Simulation summary

zinc-blende GaSb [F-43m], interstitial Pt
functional: DD-RSH-CAM
shortest Pt–Ga bond length, q = 0: 2.53 Å